rVV10 predicts that ReTi₃S₇Te (P3m1) has a mean density of states in a window of roughly ±0.4 eV centred on E<sub>F</sub> of 0.636 states/eV per atom, a spin polarization around the Fermi energy of 4.89 % and a maximum local spin moment of 0.152 μ_B.